compound, system, theory, remark, Bader charge of that N [e]
substitutional N at the O site in amorphous Ga₂O₃, "charge 0, with N bonded to Ga at 1.86 Å, Ga at 1.90 Å, Ga at 1.94 Å", DFT (r2SCAN), a learned potential made the glass, -1.19
O-site N dopant in amorphous InGaZnO (In/Ga/Zn = 2/3/1), "charge 0, with N bonded to Ga at 1.92 Å, In at 2.11 Å, In at 2.18 Å", DFT (r2SCAN), a learned potential made the glass, -1.11
low-density amorphous InGaZnO₄ (4.75 g/cm³) with one O atom replaced by N, "charge 0, with N bonded to Ga at 1.92 Å, Ga at 1.92 Å, Zn at 1.93 Å", DFT (r2SCAN), a learned potential made the glass, -1.17